crystal, symmetry, method, remark, highest-frequency Γ mode without LO–TO splitting [1/cm]
tetragonal Mn3GeC, I4/mcm, r2SCAN meta-GGA, without LO-TO splitting, 668